DFT-PBE run on O6PbSrTi2 (space group Pmm2, no. 25), +3.6% uniaxial deformation along [010], cell otherwise fixed finished: energy relative to the unstrained cell = 8.553 meV/atom, uniaxial stress, positive in tension = 5.565 GPa
SevenNet-0 (machine-learned potential) run on MgO2Zn (space group R-3m, no. 166), biaxially strained by -1.5% in the (0001) plane finished: energy relative to the unstrained cell = 4.338 meV/atom, mean in-plane stress, positive in tension = -4.771 GPa
DFT-PBE run on Cd2STe (space group P-4m2, no. 115), biaxially strained by +0.5% in the (110) plane finished: energy relative to the unstrained cell = 0.098 meV/atom, mean in-plane stress, positive in tension = 0.207 GPa
DFT-PBEsol run on AgCs2S4Ta (space group Fddd, no. 70), +2% strain applied along the [001] axis finished: energy relative to the unstrained cell = 0.565 meV/atom, uniaxial stress, positive in tension = 0.350 GPa